Compound & Symmetry & System & Method & Remark & Electron affinity [eV] \\
\hline
PtSnTeSSe$_2$ & - & 2D sheet & optB88-vdW & doubtful & 4.5 \\
trigonal Mg$_3$HgS$_2$Se$_2$ & P3m1 & (11$\bar{2}$0) surface plane, film 4.1 angstroms in thickness & HSE06@PBE & - & 3.2 \\
rhombohedral La$_2$GeBr$_2$ & R$\bar{3}$m & 2D sheet, 3L & r2SCAN+D3(BJ) & - & 4.2 \\
MgZnO2 & R3m & (11-20) surface, 4.9 Å film & HSE06@PBE & - & 3.2 \\
Sc2Ge2S5 & P-3m1 & sheet, 1 layer & r2SCAN+rVV10 & - & 5.0 \\
wurtzite BP & - & (10$\bar{1}$0) surface plane, film 11.0 angstroms in thickness & HSE06 & - & 4.2 \\
orthorhombic ordered InTe$_{0.5}$S$_{0.5}$ & Pmn2$_1$ & (100) surface plane, film 4.2 angstroms in thickness & PBEsol & - & 4.4 \\
monoclinic ordered CdSe$_{0.25}$Te$_{0.75}$ & Cm & (010) surface plane, film 9.2 angstroms in thickness & PBE & - & 4.0 \\